Formula	Symmetry	Method	Remark	Highest zone-center phonon frequency [cm-1]
Zn3SeTe2	No. 186	SOGGA	without LO-TO splitting	233
AuIrHf4	No. 123	PET-OMat-S (machine-learned potential)	without LO-TO splitting	172